First-principles data

| crystal | symmetry | system | theory | result |
|---|---|---|---|---|
| Ag2In | Pnma | no spin | r²SCAN | density ρ 9.69 g/cm^3; cohesive energy per atom 2.75 eV/atom; N(E_F) 0.28 per eV per atom |
| AuRa2As | Fm-3m | - | HSE06 | calculated minimum direct band gap 1.21 eV |